PET-OMat-S+D3(BJ) (machine-learned potential) gives ordered W₀.₅Mo₀.₅Se₂ (P6̄m2, #187) (biaxial ε∥ = +0.5%, (0001) plane) an average volume per atom of 20.0 Å^3/atom.
SevenNet-0 (machine-learned potential) gives Al₃PAsSb (Imm2, #44) an average volume per atom of 24.3 Å^3/atom.